Simulation summary

15R-ZnS in R3m
functional: SevenNet-l3i5 (machine-learned potential)
total-energy difference E − E_P63mc: 1.79 meV per atom

Ga$_{4}$N$_{3}$F$_{3}$ in #5
functional: HSE06@PBE
theoretical E$_{g}$^dir: 2.678 eV

RuSi in #225
functional: PBEsol
cell volume per atom: 14.2 A^3/atom

BaPbAsI in #25
functional: PBE
cell volume per atom: 51.3 A^3/atom